| compound | system | method | remark | result |
|---|---|---|---|---|
| β-Si3N4(0001) surface with 6.0 NH2 and 6.0 NH groups per nm² | surface N atom (bonded to 2 H and Si, and to Ta of the adsorbate; donating 2 H bonds to N; level with the adsorbate-free surface's top heavy atom) beside intact adsorbed TaF5, areal coverage of 0.67 per square nanometer | r2SCAN+rVV10 | - | d_min(N–H) 1.02 Å; d_max(N–H) 1.03 Å; d(N–Si) 1.79 Å; nitrogen–tantalum bond distance to the adsorbate 2.23 Å; minimum hydrogen–acceptor distance in hydrogen bonds donated to nitrogen 1.95 Å |
| AlN(10-10) fully covered with Al-NH2 and N-H groups (one NH2 per top Al, one H per top N) | surface N atom (bonded to 3 H and Al; donating an H bond to Cl, donating an H bond to N; 0.1 Å above the adsorbate-free surface's top heavy atom) beside reacted HCl (split into Cl (with no bond to the surface) and H (on N)), areal coverage of 1.08 per square nanometer | r2SCAN+rVV10 | other products may be lower | d_min(N–H) 1.02 Å; d_max(N–H) 1.05 Å; d(N–Al) 1.93 Å; donated H-bond length (H···N) 1.90 Å; donated H-bond length (H···Cl) 2.06 Å |
| SiO2 (amorphous, 4.1 surface OH per nm²) | N atom (in C4H12N, which has no bond to the surface; bonded to 2 H and 2 C; donating 2 H bonds to O) of reacted HNEt2 (turned into C4H12N (with H from the slab, with no bond to the surface)), areal coverage of 0.69 per square nanometer | r2SCAN+rVV10 | one small patch, and a learned potential made the glass; the surface is metastable, as it has a lower form; other products may be lower | d_min(N–H) 1.03 Å; d_max(N–H) 1.08 Å; d_min(N–C) 1.48 Å; d_max(N–C) 1.49 Å; minimum hydrogen–acceptor distance in hydrogen bonds donated to oxygen 1.54 Å; height relative to the topmost heavy atom of the surface before adsorption 0.3 Å |
| InGaZnO4 (amorphous, 6.9 surface OH per nm²) | N atom (bonded to 2 H and N, and to Ga of the surface; donating 2 H bonds to O) of intact adsorbed N2H4, areal coverage of 0.86 per square nanometer | r2SCAN+rVV10 | one small patch, and a learned potential made the glass; the surface is metastable, as it has a lower form | d_min(N–H) 1.02 Å; d_max(N–H) 1.03 Å; nitrogen–nitrogen bond length 1.44 Å; adsorbate–surface N–Ga bond length 2.12 Å; minimum hydrogen–acceptor distance in hydrogen bonds donated to oxygen 2.05 Å; height relative to the topmost heavy atom of the surface before adsorption -1.6 Å |